Calculated properties

With HSE06 on r2SCAN geometries, we obtain for an In atom (bonded to 6 O at 2.05 to 2.59 Å) in a-InGaO (In:Ga = 1:1) (defect-free, quenched sample 5) (remark: such values missed their lab check, which had only other elements; a learned potential made the glass; the sign means little, as η is near 1) a C_Q(¹¹⁵In) of -70 MHz. Calculations on a stack of two MoSSe monolayers with opposing dipoles (S-Mo-Se/Se-Mo-S) in the AbA BcB arrangement (under a vertical pressure of 8 GPa, sites lettered from the bottom, anions in capitals) with optB86b-vdW (remark: not checked against measurements) yield an E_v vs. top-surface vacuum level of -5.703 eV and an E_C − E_vac,top of -4.786 eV.